Calculated properties

formula	symmetry	system	method	remark	ΔE_f [eV]
SnSi5C2Ge4	#156	neutral missing germanium atom (site 2 of 4), pure-element reservoirs, 36-atom supercell	BLYP	doubtful: it includes the strain energy of another functional's geometry	1.35
C15 ZrCo2	-	neutral missing cobalt atom, 24-atom host supercell, Co-rich regime	PBEsol	-	2.51
PdAu7Ag4	#2	neutral missing gold atom (site 3 of 4), pure-element reservoirs, 24-atom supercell	r2SCAN	-	0.84
Mg3Y3PdCuAl	#143	neutral antisite palladium on the yttrium sublattice, pure-element reservoirs, 27-atom supercell	PBEsol	-	0.74
Si5C3	#156	neutral antisite silicon on the carbon sublattice (site 2 of 3), 32-atom host supercell, Si-rich regime	PET-MAD-S 1.6 (machine-learned potential)	-	3.01
NbOBrI2	#5	neutral missing bromine atom, pure-element reservoirs, 30-atom supercell	optPBE-vdW	doubtful: it includes the strain energy of another functional's geometry	2.57
CaNi5Al7	#44	neutral antisite calcium on the aluminum sublattice (next to 6 Al and 4 Ni), pure-element reservoirs, 26-atom supercell	r2SCAN	-	3.53
Ba2AuO2Br	#166	neutral missing bromine atom, pure-element reservoirs, 24-atom supercell	r2SCAN	-	4.58
Th2Zn17-type Y2Fe17N3	-	neutral missing iron atom (site 2 of 4), pure-element reservoirs, 44-atom supercell	PBEsol	-	1.68
SrCrF5	#15	neutral fluorine interstitial, pure-element reservoirs, 28-atom supercell	r²SCAN+rVV10	-	-0.94
ordered Ga0.25Al0.75N	#2	neutral missing nitrogen atom (site 2 of 5), pure-element reservoirs, 32-atom supercell	MS0	doubtful: it includes the strain energy of another functional's geometry	5.79
Zr2TaNbTe8	#164	neutral missing zirconium atom, pure-element reservoirs, 36-atom supercell	rVV10	-	4.24
La5CoSn	P4/mmm	neutral Sn-on-Co antisite, 28-atom cell, from the pure elements	PBEsol	-	-1.24
Ti3Hf2C2N3	#166	neutral missing carbon atom, pure-element reservoirs, 40-atom supercell	MACE-MPA-0 (machine-learned potential)	-	1.36
Au5Cu7	#12	neutral missing copper atom (site 3 of 4), 36-atom host supercell, Cu-rich regime	PBEsol	-	0.97
InAlI4	P21/m	neutral In interstitial, 24-atom cell, from the pure elements	HSE06	doubtful: it includes the strain energy of another functional's geometry	1.81
Y3Ru3Zn8	C2/m	neutral Ru interstitial, 28-atom cell, from the pure elements	PBEsol	-	1.04
CdGa2O4	P-42m	neutral H interstitial, 28-atom cell, from the pure elements	WC	doubtful: it includes the strain energy of another functional's geometry	-0.10
HfSn3S7Se	#160	neutral tin interstitial, pure-element reservoirs, 24-atom supercell	r2SCAN	-	0.11
LiSc2RuO6	#14	neutral missing ruthenium atom, pure-element reservoirs, 40-atom supercell	SevenNet-0 (machine-learned potential)	not the ground state	5.73
TaNb2MoS8	#8	neutral tantalum interstitial, pure-element reservoirs, 24-atom supercell	r²SCAN+rVV10+SOC	doubtful: it includes the strain energy of another functional's geometry	-2.52
Rh6SnSb	#225	neutral missing tin atom, pure-element reservoirs, 32-atom supercell	LAK	doubtful: it includes the strain energy of another functional's geometry	2.40
Ca2Pd4Ga3Sb	#115	neutral antisite calcium on the palladium sublattice (site 1 of 3), pure-element reservoirs, 30-atom supercell	r²SCAN+SOC	-	1.95
V6IrGa	#200	neutral missing gallium atom, pure-element reservoirs, 32-atom supercell	r2SCAN	-	4.15
PuIr2	Fd-3m	neutral Ir-on-Pu antisite, 24-atom cell, Pu-rich	PBEsol	doubtful	4.28
In2GeSiO7	#8	neutral missing silicon atom, pure-element reservoirs, 44-atom supercell	HSE06	-	13.81
rhombohedral LaGaO3	R-3c	neutral Ga vacancy, 30-atom cell, from the pure elements	PBEsol	-	8.86
Ca3PdAg2	#123	neutral missing silver atom, pure-element reservoirs, 24-atom supercell	LDA	doubtful: it includes the strain energy of another functional's geometry	0.76
La2ScZn	#99	neutral interstitial hydrogen, pure-element reservoirs, 32-atom supercell	LDA	doubtful: it includes the strain energy of another functional's geometry	-1.06
Ba4SrGaAl5	P-6m2	neutral Ba vacancy (14-fold site), 33-atom cell, from the pure elements	LDA	doubtful: it includes the strain energy of another functional's geometry	1.80
Nb2Al	#140	neutral missing niobium atom, 24-atom host supercell, Nb-rich regime	r2SCAN	-	3.26
SrZnSb2	#139	neutral missing strontium atom, pure-element reservoirs, 40-atom supercell	TM	doubtful: it includes the strain energy of another functional's geometry	3.38